Simulation summary

Within r²SCAN+D3(BJ), rhombohedral bismuth(III) telluride in R-3m, rhombohedral (+0.8% uniaxial strain along [0001]) is found to have a me* of 0.13 m0. In experiments on unstrained Bi2Te3 (tetradymite, R-3m), the electron mass is 0.58 m_e (density-of-states).
Within PBEsol, Cd3Be5Te8 in R3m is found to have a me* of 0.39 m0.